1. gas-phase conversion of SiBrI3 to SiI4 via protonolysis by HI with release of HBr: r2SCAN-D4//ωB97X-D3(BJ) (remark: the same calculation in ωB97M-V missed its lab check on activation energies) activation enthalpy at 298 K (from separated reactants, singlet path) 155.4 kJ/mol
2. oxidative addition RhH(CO)3(g) + PH3(g) → RhH2(PH2)(CO)3(g): r2SCAN-D4//ωB97X-D3(BJ) (remark: the same calculation in ωB97M-V missed its lab check on activation energies) activation enthalpy at 298 K (from separated reactants, singlet path) -11.3 kJ/mol